UB2 (space group P6/mmm) | DFT (PBE) | magnetic moment 0.00 μB per atom
O4TiZn2 (space group Imma) | r2SCAN meta-GGA | magnetic moment 0.00 μB per atom
S4SrY2 (space group Fd-3m) | r2SCAN meta-GGA | magnetic moment 0.00 μB per atom
BeAl2Te4 (space group I-4) | HSE06+D3 | magnetic moment 0.00 μB per atom
CaSn3 (space group Pm-3m) | DFT (PBE) | magnetic moment 0.00 μB per atom
AgAuO2 (space group C2/m) | r²SCAN+rVV10 | magnetic moment 0.00 μB per atom
H4MgO4P3Rb3 (space group P-1) | r2SCAN meta-GGA | magnetic moment 0.00 μB per atom
NbSb2Sc2 (space group P4/nmm) | r²SCAN+rVV10 | magnetic moment 0.00 μB per atom
Gd2I2Sn (space group P-3m1) | HSE06+D3 | magnetic moment 0.00 μB per atom
Co2IY2 (space group P-6m2) | r2SCAN meta-GGA (remark: the magnetic order is undecided) | magnetic moment 0.56 μB per atom
Tl2PtSe4 (space group I4/m) | vdW-DF-cx | magnetic moment 0.00 μB per atom
LuRu2Si2 (space group I4/mmm) | r²SCAN+rVV10 | magnetic moment 0.00 μB per atom
GdCu (space group Pnma) | r2SCAN meta-GGA (remark: the magnetic order is undecided) | magnetic moment 3.97 μB per atom
C15 Laves phase BaRh2 | DFT (PBE) | magnetic moment 0.00 μB per atom
F6K2Pd (space group P-3m1) | r²SCAN+rVV10 | magnetic moment 0.00 μB per atom
zinc-blende BP (space group F-43m) | r²SCAN+rVV10 | magnetic moment 0.00 μB per atom
LaRu2P2 (space group I4/mmm) | r2SCAN meta-GGA | magnetic moment 0.00 μB per atom
CdI2-type MnO2 | r²SCAN+U | magnetic moment 1.00 μB per atom
B5MgV2 (space group R-3m) | r2SCAN meta-GGA | magnetic moment 0.00 μB per atom
Cu3O2Tl (space group R-3m) | r²SCAN+rVV10 | magnetic moment 0.00 μB per atom
Cs2F4Hg (space group I4/mmm) | r2SCAN meta-GGA | magnetic moment 0.00 μB per atom
LiN2Ta (space group I4_1/amd) | r2SCAN meta-GGA | magnetic moment 0.00 μB per atom
rutile CrO2 | r²SCAN+U | magnetic moment 0.67 μB per atom; vs experiment: saturation moment per atom = 0.677 μB (0 K)
delafossite AgInO2 (space group R-3m) | optB86b-vdW | magnetic moment 0.00 μB per atom